FeAl$_6$ [Cmcm, orthorhombic], substitutional Ni on the Al site (site 3 of 3), substituted fraction x = 1/24 / PET-OMat-S (machine-learned potential) / ΔE$_{sub}$: -0.07 eV
SrAu$_6$Ga$_4$ [P$\bar{6}$m2, hexagonal], substitutional Cd on the Ga site (9-fold site), substituted fraction x = 1/12 / DFT (r2SCAN) / electronic DOS in a window of about ±0.4 eV centered on the Fermi energy: 0.320 states/eV per atom
rock-salt SnTe [Fm$\bar{3}$m, cubic], substitutional W on the Sn site, substituted fraction x = 1/16 / DFT (PBEsol) (remark: doubtful) / ΔE$_{sub}$: 3.67 eV
YTiVIr$_2$ [F222, orthorhombic] / DFT (PBEsol) (remark: doubtful: it relaxed to a cell whose proportions differ from the given one's by over 8%) / bulk elastic modulus: 172 GPa